Calculated properties

Cr substituting for Sc at the (111) antiphase boundary in scandium trialuminide (space group Pm-3m) (R = 1/2[1-10]) was studied in DFT-r2SCAN, where its magnetic moment of the chromium atom on the lattice site closest to the fault equals 3.06 Bohr magnetons and its μ(Cr) far from the fault equals 3.13 Bohr magnetons.

Within DFT-r2SCAN, Cr on Al's site at the coherent twin boundary on (111) in Al (space group Fm-3m) is found to have a magnetic moment of the chromium atom on the lattice site closest to the fault of 2.95 Bohr magnetons and a μ(Cr) far from the fault of 2.93 Bohr magnetons.